First-principles data

According to ωB97X-D3(BJ), the product complex of the gas-phase protolysis Ni(Me-amd)2 + HCOOH → Ni(Me-amd)(HCOO) + HMe-amd (singlet; HMe-amd: N,N'-dimethylacetamidine, Me-amd: N,N'-dimethylacetamidinate) has an interatomic distance R(Ni-N) for the bond cleaved during the reaction of 1.91 angstrom, a Mayer bond order of the Ni–N bond broken in the reaction of 0.55, an interatomic distance R(H-O) for the bond cleaved during the reaction of 1.83 angstrom, a Mayer bond order of the H–O bond broken in the reaction of 0.13, a Ni–O distance (bond formed in the reaction) of 1.90 angstrom and a MBO(Ni–O) for the bond formed during the reaction of 0.58.
At the ωB97X-D3(BJ) level, the gas-phase protolysis Ni(CH2CHCH2)Cp + HN(CH3)2 → Ni(N(CH3)2)Cp + CH3CHCH2 shows a newly formed Ni–N bond distance in product 1 of 1.79 angstrom, a Mayer bond order between the newly bonded Ni and N atoms in the first product of 1.02, a Hirshfeld charge q(Ni) in the first product of 0.25 e, a length of the newly formed H–C bond in the second product of 1.10 angstrom and a Mayer's bond order for the new hydrogen-carbon bond in the second-listed product of 0.96.